We ran DFT (LDA) on perovskite CaTiO3 with 7 Sn for Ti in 8 formula units (one quasi-random cell, stress-free) (remark: not checked against measurements) and found that its formation energy relative to 0.125 perovskite CaTiO3 + 0.875 perovskite CaSnO3 is 22.3 meV per formula unit.